DFT (r2SCAN) run on monoclinic HfO2, C(O)-H(i) pair, charge +3, on the O site with 3 Hf at 2.04 to 2.14 Å (remark: such values missed their lab check, which had only other elements; the frozen core may make Hf's shifts 10 to 20% too large) finished: defect-induced change in the 4f binding energy of one hafnium atom 2.4 Å from the center of the defect (initial-state model, relative to the perfect crystal) = 0.80 eV, defect-induced change in the 4f binding energy of one hafnium atom 2.5 Å from the center of the defect (initial-state model, relative to the perfect crystal) = 0.80 eV, defect-induced change in the 4f binding energy of one hafnium atom 2.6 Å from the center of the defect (initial-state model, relative to the perfect crystal) = 0.62 eV, defect-induced change in the 4f binding energy of one hafnium atom 3.1 Å from the center of the defect (initial-state model, relative to the perfect crystal) = 0.55 eV, defect-induced change in the 4f binding energy of one hafnium atom 3.2 Å from the center of the defect (initial-state model, relative to the perfect crystal) = 0.71 eV, defect-induced change in the 4f binding energy of one hafnium atom 3.9 Å from the center of the defect (initial-state model, relative to the perfect crystal) = 0.78 eV